Calculated properties

RPBE//rev-vdW-DF2 predicts that the surface reaction CCH2CHCCCHCHC_ads → CCHCHCCCHCHC_ads + H_ads on single-crystal Ir(100) (remark: not checked against measurements) has a ΔE of reaction with adsorbates at infinite separation of -0.06 eV.
optB88-vdW//rev-vdW-DF2 gives the dissociation of adsorbed HCHO into adsorbed CH2 and O on PF3-precovered Rh(111) (3.0 PF3 per nm²) (supercell area of 1.01 nm²) (remark: not checked against measurements) a ΔE of reaction with adsorbates at infinite separation of -0.12 eV.